Computed values

| crystal | space group | system | functional | result |
|---|---|---|---|---|
| PbB2GeO6 | R-3, No. 148 | Bi_Pb center, 1 out of 4 | DFT-PBE | a-axis length 4.829 Å; c lattice constant 17.07 Å; average distance from the dopant site to its 6 nearest neighbors 2.582 Å; change in cell volume per atom 0.475 % |
| CoPd | R-3m, No. 166 | - | DFT-PBE | a-axis length 2.680 Å; c lattice constant 12.89 Å; crystallographic density D_x 10.28 g/cm^3; mean nearest-neighbour distance 2.647 Å; smallest interatomic separation 2.647 Å |
| PtAsCu6 | Fm-3m, No. 225 | Hg_Pt center, 1 out of 4 | DFT-PBE | a-axis length 7.524 Å; average distance from the dopant site to its 12 nearest neighbors 2.707 Å; change in cell volume per atom 1.509 % |
| WMoS2Se2 | Cm, No. 8 | - | PBE+D3(BJ) | a-axis length 12.62 Å; b 3.222 Å; c lattice constant 5.573 Å; crystallographic density D_x 7.449 g/cm^3; mean nearest-neighbour distance 2.442 Å; ∠(a, c) of the conventional cell 99.26 ° |
| lithium fluoride (LiF) | Fm-3m, No. 225 | S_F center, 1 out of 16 | DFT-PBEsol | a-axis length 4.116 Å; average distance from the dopant site to its 6 nearest neighbors 2.273 Å; change in cell volume per atom 8.699 % |
| HgMg2ZnS2Se2 | Amm2 | - | DFT-PBEsol | a-axis length 4.077 Å; b 8.234 Å; c lattice constant 11.45 Å; crystallographic density D_x 4.635 g/cm^3; mean nearest-neighbour distance 2.440 Å; average distance from Zn to its 4 nearest neighbors 2.428 Å |
| ordered CdS0.5Se0.5 | R-3m, No. 166 | - | DFT-PBE | a-axis length 3.972 Å; c lattice constant 39.02 Å |
| ordered Hf0.5Ti0.5Ga2 | I-4m2, No. 119 | - | DFT-PBEsol | a-axis length 3.949 Å; c lattice constant 24.67 Å |